{"compound": "Cl₆GeTlV", "space_group": "P312, No. 149", "method": "r²SCAN+U+rVV10", "VB effective density of states at 300 K [cm^-3]": 1.6e+20, "ΔE to next VB (same spin) [eV]": 0.51, "energy distance to the opposite-spin VBM [eV]": 0.41}
{"compound": "K4CuV5O15Cl", "space_group": "P4", "method": "r2SCAN", "VB effective density of states at 300 K [cm^-3]": 2.1e+20, "ΔE to next VB (same spin) [eV]": 1.33, "energy distance to the opposite-spin VBM [eV]": 0.50}
{"compound": "MgO₈V₄", "space_group": "Pm, No. 6", "method": "r²SCAN+U", "VB effective density of states at 300 K [cm^-3]": 2.4e+20, "ΔE to next VB (same spin) [eV]": 0.09, "energy distance to the opposite-spin VBM [eV]": 2.38}
{"compound": "AlBa₂EuO₅", "space_group": "P2₁, No. 4", "method": "r2SCAN", "VB effective density of states at 300 K [cm^-3]": 1.1e+20, "ΔE to next VB (same spin) [eV]": 0.37, "energy distance to the opposite-spin VBM [eV]": 1.26}
{"compound": "Mn₉O₁₆Zn₃", "space_group": "P-4m2, No. 115", "method": "r²SCAN+U", "VB effective density of states at 300 K [cm^-3]": 2.1e+20, "ΔE to next VB (same spin) [eV]": 0.11, "energy distance to the opposite-spin VBM [eV]": 0.14}
{"compound": "double perovskite IrLa₂MgO₆", "method": "r2SCAN", "VB effective density of states at 300 K [cm^-3]": 1.7e+20, "ΔE to next VB (same spin) [eV]": 0.00, "energy distance to the opposite-spin VBM [eV]": 0.14}
{"compound": "RbZnPuTe3", "space_group": "Cmcm", "method": "r²SCAN+rVV10", "VB effective density of states at 300 K [cm^-3]": 7.2e+18, "ΔE to next VB (same spin) [eV]": 0.16, "energy distance to the opposite-spin VBM [eV]": 0.67}
{"compound": "Mo₄O₁₁Sm₄", "space_group": "Pbam, No. 55", "method": "r²SCAN+U", "VB effective density of states at 300 K [cm^-3]": 6.2e+20, "ΔE to next VB (same spin) [eV]": 0.00, "energy distance to the opposite-spin VBM [eV]": 0.01}